DFT results

compound	case	method	remark	average energy above the valence band maximum of the Ta d level in the conduction band [eV]	energy above the valence band edge of the bottom of the conduction-band Ta d level [eV]	E_top − E_VBM for the Ta d level in the conduction band [eV]	occupancy of the Ta d level in the conduction band [%]	dopant (Ta) contribution to the Ta d level within the conduction band (CB) [%]
InGaZnO4 (R3m) with Ta on 6.25% of the In sites (7.7×10²⁰ cm⁻³)	crystal with Ga and Zn in separate layers, periodic array of neutral dopants, at the undoped r2SCAN lattice, no spin-orbit coupling	LAK on r2SCAN geometries	not checked against measurements	3.75	3.44	4.01	0.0	58